{"compound": "a-InGaZnO₄ (low density, 4.75 g/cc)", "system": "O atom (bonded to 2 In and 2 Zn; 2.84 Å from the defect) at an O vacancy holding one H (charge +1; as H on metal; the missing O was bonded to 1 In and 3 Zn; nearest metals Zn at 1.9 Å, In at 1.9 Å, Zn at 2.0 Å, Zn at 3.1 Å and Zn at 3.2 Å)", "method": "HSE06 on r2SCAN geometries", "remark": "such values missed their lab check; a learned potential made the glass", "oxygen-17 quadrupolar coupling C_Q [MHz]": -2.57}